First-principles data

Calculations on As4 Be1 Mg1 Si2 (I-4) with GLLB-SC yield a hole effective mass mh* harmonically averaged over directions of 0.284 mₑ.

Calculations on Al1 K1 S1 Se1 (C2) with r2SCAN (remark: doubtful) yield a hole effective mass mh* harmonically averaged over directions of 2.512 mₑ.

Calculations on Al1 Cl6 Cr1 (R-3) with PBEsol+U+SOC (remark: doubtful) yield a hole effective mass mh* harmonically averaged over directions of 0.865 mₑ.

With optB86b-vdW, we obtain for Bi2 S1 Se1 Te1 (P2/m) (remark: doubtful: the gap is so narrow that the bands may be inverted) a hole effective mass mh* harmonically averaged over directions of 0.170 mₑ.

Calculations on H6 Na2 Pd1 (Fm-3m) with optB88-vdW yield a hole effective mass mh* harmonically averaged over directions of 0.993 mₑ.

With PBEsol, we obtain for InGa4N5 (Imm2) (remark: doubtful) a hole effective mass mh* harmonically averaged over directions of 0.328 mₑ.

With PBEsol, we obtain for Na3 O8 P2 Sc1 (C2/m) a hole effective mass mh* harmonically averaged over directions of 2.940 mₑ, a GH of 40.50 GPa, a Young's modulus E in the Hill approximation of 102.8 GPa, a ν (Hill average) of 0.270 and a vL (polycrystal) of 6.496 km/s.

With WC, we obtain for Sr2CaSe3 (P-3m1) a hole effective mass mh* harmonically averaged over directions of 0.403 mₑ.

With HSE06, we obtain for La2 Mo1 O6 Y1 (P1) (remark: not the ground state; doubtful) a hole effective mass mh* harmonically averaged over directions of 3.744 mₑ.

Calculations on ordered Sn0.375Ge0.25Si0.375 (Cm) with HSE06 yield a hole effective mass mh* harmonically averaged over directions of 0.109 mₑ and a ΔH_mix relative to Ge5Si3 (Cm) and Sn5Si3 (Cm) of 29.43 meV atom⁻¹.

With r2SCAN, we obtain for Ba2 O4 Pt1 (Cmmm) a hole effective mass mh* harmonically averaged over directions of 1.140 mₑ.

With r2SCAN+rVV10, we obtain for ordered AlP0.4As0.6 (R3m) a hole effective mass mh* harmonically averaged over directions of 0.317 mₑ.

Calculations on ordered CsAgCdTe1.5Se0.5 (C2) with PBEsol yield a hole effective mass mh* harmonically averaged over directions of 0.381 mₑ, a GH of 10.09 GPa, a Young's modulus E in the Hill approximation of 26.59 GPa, a ν (Hill average) of 0.317 and a vL (polycrystal) of 2.462 km/s.

With mBEEF, we obtain for K1 O2 Rb5 Te1 (P4/mmm) (remark: doubtful) a hole effective mass mh* harmonically averaged over directions of 1.602 mₑ.

With SCAN, we obtain for O4 Pt1 Te1 (I-4) (remark: doubtful) a hole effective mass mh* harmonically averaged over directions of 2.495 mₑ.

Calculations on Ca1 O5 Zn4 (C2/m) with r2SCAN (remark: doubtful) yield a hole effective mass mh* harmonically averaged over directions of 0.870 mₑ.